Calculated properties

RuIr7 (Fm-3m), Ni substituting for Ir (next to 12 Ir), 1 in 28; r²SCAN; substitutional energy 0.2 eV
Pt$_2$Si (#157), point defect Cr$_{\mathrm{Pt}}$ (4-fold site), substituted fraction x = 1/18; GGA-PBEsol; cell parameter a 6.468 angstrom; cell parameter along the c axis 3.552 angstrom; avg. dopant–NN distance (4 neighbors) 2.471 angstrom; ΔV$_{atom}$/V$_{atom}$ -0.128 %
Zr$_3$Pd$_4$Sb$_4$ (#1), neutral point defect v$_{\mathrm{Pd}}$ (site 3 of 4), 33 atoms per supercell; r²SCAN+SOC; near-Fermi-level density of states (DOS, window half-width ≈ 0.4 eV) 0.329 states/eV per atom
(11-20)-oriented V$_2$PdAgS$_4$ surface (#164), 4.7 Å thin film; GGA-PBEsol; surface energy σ 1.2 J/m2